DFT results

| formula | space group | case | method | remark | result |
|---|---|---|---|---|---|
| zinc-blende gallium(III) phosphide | - | antimony substituting for phosphorus (SbP), charge state q = 0 | r²SCAN + T-matrix | not checked against measurements | frequency of resonant phonon scattering 2.2 THz |
| gas-phase dissociative electron attachment e⁻ + C6H5F → Ph⁻ + F | - | parent molecule: fluorobenzene | ωB97M-V//ωB97X-D3(BJ) | not checked against measurements | thermochemical threshold Eth(0 K) 4.39 eV |
| two-step thermal ALD of Ru on Ru(0001), with a ruthenocene dose followed by an O3 dose | - | doses: 10 Pa for 2 s then 100 Pa for 10 s, with 5 s purges | a mean-field microkinetic model on rev-vdW-DF2 (worse than guessing on published processes) | this model missed its lab check; the model has no sink for the precursor's carbon, so any that stays limits growth; self-limited growth | net Ru growth per cycle at 400 °C 2.2 atoms/nm² |
| aqueous conversion of [Hf(C2H3O2)2(OH)2(H2O)2] (pentagonal bipyramidal, singlet, ligand bound by 3 carboxyl O) to [Hf(C2H3O2)2(OH)2(H2O)2] (octahedral, singlet, ligand bound by 2 carboxyl O) | - | ligand, in any protonation state: acetate | LC-ωPBE-D3(BJ)/SMD//B3LYP-D4 with no outer waters | not checked against measurements | Gibbs energy change under standard-state conditions at 25 °C -4.7 kJ/mol |
| gas-phase reaction Rh(acac) + Si2H6 → Rh(SiH3)2(acac) | - | acac: acetylacetonate | collision theory for hard spheres 5 Å across | not checked against measurements; no saddle was found, and the real rate may be far lower; needs a change of spin, so may be far slower; may be far slower at low pressure | log10 of the upper limit to the high-pressure rate constant (cm³ molecule⁻¹ s⁻¹) for the triplet pathway at 100 °C -9.5; log10 of the upper limit to the high-pressure rate constant (cm³ molecule⁻¹ s⁻¹) for the triplet pathway at 200 °C -9.4; log10 of the upper limit to the high-pressure rate constant (cm³ molecule⁻¹ s⁻¹) for the triplet pathway at 300 °C -9.4; log10 of the upper limit to the high-pressure rate constant (cm³ molecule⁻¹ s⁻¹) for the triplet pathway at 400 °C -9.4 |
| rhodium interstitial in amorphous SiO2 | - | q = +3, EF = Eg/2 above the VBM, average of the lowest-energy sites of all cells | HSE06 on r²SCAN geometries | not checked against measurements; a learned potential made the glass | dissolution energy with respect to a free Rh atom 4.87 eV |
| missing oxygen atom in amorphous In-Ga-Zn oxide with In, Ga and Zn in the atomic ratio 5:1:6 | - | independent structural model 3 with 162 atoms | HSE06 + transition-state theory with r²SCAN prefactors | a learned potential made the glass; not checked against measurements; the highest saddle's energy is only estimated; corrected for the glass's own relaxation | Ea(D) of the defect (q = +2, 100–400 °C) 1.45 eV; log10 of the pre-exponential factor of the diffusion coefficient in cm²/s, q = +2, from 100 to 400 °C -2.8 |
| monoclinic hafnia | No. 14 | oxygen vacancy (VO), on O bonded to 3 Hf at 2.08 Å on average, magnetization 0 μB per cell at charge +2 and 1 μB per cell at charge +1 | HISS | - | offset ΔQ of the potential energy curve minima for charge states +2 and +1 3.67 amu^½ Å; maximum ionic displacement between the +2 and +1 charge states 0.22 angstrom |
| TlBi2 | No. 191 | structure optimized with r2SCAN | DFT-PBEsol | without dispersion, so weakly bound layers or chains may lie too far apart; the lattice has imaginary phonons at 295 K in one or more functionals | ballistic-limit conductance per cross-sectional area, current crossing the (0001) plane 0.700 ×10¹⁵ S/m²; ballistic-limit conductance per cross-sectional area, current crossing the (10-10) plane 0.617 ×10¹⁵ S/m²; ballistic-limit conductance per cross-sectional area, current crossing the (11-20) plane 0.642 ×10¹⁵ S/m²; ballistic-limit conductance per cross-sectional area, current crossing the (10-11) plane 0.771 ×10¹⁵ S/m² |
| reaction CH2CH(C)O* + O* → CHCH(C)O* + OH* on the Mo(111) surface | - | - | r²SCAN+rVV10//rev-vdW-DF2 | the same calculation in rev-vdW-DF2 missed its lab check | reaction barrier referenced to the separately adsorbed reactants 1.67 eV |
| indium zinc oxide (amorphous, 1 In per 5 Zn) | - | O atom (bonded to 1 In and 4 Zn; 2.87 Å from the defect) at interstitial H (charge +1; as a hydroxyl; nearest metals Zn at 2.4 Å, Zn at 2.4 Å, Zn at 2.4 Å, Zn at 2.5 Å and Zn at 2.5 Å) | DFT (r2SCAN) | such values missed their lab check; a learned potential made the glass | ¹⁷O C_Q -2.14 MHz; EFG tensor asymmetry 0.70 |
| amorphous SiOₓ with x = 1.5 (modelled as Si44O66) | - | reaction Si-Si + HF → Si-F + H-Si of one molecule with one Si-Si bond, at one 2.32 Å bond picked as typical, with the attacked Si bonded to 3 O and 1 Si, and the leaving Si to 2 O and 2 Si at angles of 97°, 109° and 130° to the bond | transition-state theory on r²SCAN+rVV10 | not checked against measurements; the glass is a bond-switching model; other bonds change too; the highest of 2 saddles; leaves out any barrier to the bond's final parting; a higher saddle may lie on the way; no tunnelling or back reaction | log10 of the frequency factor in s⁻¹ at 25 °C, zero-point term included 15.1; decadic logarithm of the rate coefficient in s⁻¹ for a molecule in the site neighbouring the bond at 400 °C 4.1; base-10 logarithm of the per-bond reaction rate in s⁻¹ under equilibrium with the gas phase (p = 1 bar, T = 400 °C) -3.0; log10 of the frequency factor in s⁻¹ at 400 °C, zero-point term included 14.2; decadic logarithm of the rate coefficient in s⁻¹ for a molecule in the site neighbouring the bond at 900 °C 8.2; base-10 logarithm of the per-bond reaction rate in s⁻¹ under equilibrium with the gas phase (p = 1 bar, T = 900 °C) 0.9 |
| the reaction CH2CH* → C2H2* + H* on Si-terminated CoSi2(111) | - | - | optB88-vdW//rev-vdW-DF2 | not checked against measurements | reaction energy for separately adsorbed reactants and products -0.06 eV |
| amorphous In-Ga-Zn-O (In:Ga:Zn = 3:2:1) | - | In atom (neighbours O at 2.03, 2.12, 2.13, 2.18 and 2.29 Å; nearest metal Ga at 3.13 Å; 4.57 Å from the defect) at an O vacancy holding one H (charge 0; as H on metal; the missing O was bonded to 2 In and 1 Ga; nearest metals Ga at 1.9 Å, In at 2.0 Å, In at 2.3 Å, Ga at 3.3 Å and Zn at 3.4 Å) | LAK on r²SCAN geometries | a learned potential made the glass; it may ionize in a larger cell; this form is never the stable one in HSE06 | l = 0 component of the spin population in the atom's PAW augmentation sphere 0.003 electrons; p contribution to the atom's net spin in its projector augmented-wave (PAW) sphere 0.002 electrons; d spin density integrated over the atom's PAW sphere 0.001 electrons |
| decomposition SiHI2* → SiHI* + I* over Si-terminated IrSi(011), indexed with b < a < c | - | - | harmonic transition-state theory on optB88-vdW//rev-vdW-DF2 | the same calculation in rev-vdW-DF2 missed its lab check on barriers | base-10 logarithm of the forward reaction rate constant in s⁻¹ at 200 °C 12.3; base-10 logarithm of the forward reaction rate constant in s⁻¹ at 300 °C 12.4; base-10 logarithm of the forward reaction rate constant in s⁻¹ at 400 °C 12.5; lg(k_rev/s⁻¹) at 300 °C, site-normalised, unit coverages 8.3 |
| fluorine transfer to the surface (MoF6* → MoF5* + F*) on tetragonal MoSi2(112) with Si termination and an initial Si adatom density of 16.9 nm⁻² | - | periodic surface cell of 1.24 square nanometres | harmonic transition-state theory on RPBE//rev-vdW-DF2 | the surface itself rearranges; the layer rearranges into a lower form than its reference; an adsorbed state may be short-lived; a ligand has nearly left the adsorbed molecule; the layer has a lower arrangement that the search missed; counts from the reactant's rearranged layer; only an estimate, as no saddle converged; further bonds break past the saddle | lg(k_rev/s⁻¹) at 300 °C, site-normalised, unit coverages 10.8 |